Computed values

ordered Zn$_{0.5}$Cd$_{0.5}$Te in #26 by bond-order (force field) → energy of mixing from CdTe and ZnTe in the P63mc structure 2.101 meV/atom